Calculated properties

rocksalt RaO, yttrium-for-radium substitution, 1 out of 16 by MS-B86bl (remark: doubtful: the moment doesn't fit the electron count, so bands are partly filled on this k-mesh) -> total spin moment per cell 0.777 μ_B, largest on-site spin moment 0.025 μ_B
InNbO4 [P2/c], Gd substituting for Nb, 1 in 4 by GGA-PBEsol -> total spin moment per cell 5 μ_B, largest on-site spin moment 6.558 μ_B
SrSiO3 [Pm-3m], Mo substituting for Si, 1 in 8 by HSE -> total spin moment per cell 2 μ_B
Mg5SSe4 [Immm], As substituting for S, 1 in 7 by HLE16 -> total spin moment per cell 0.994 μ_B, largest on-site spin moment 0.374 μ_B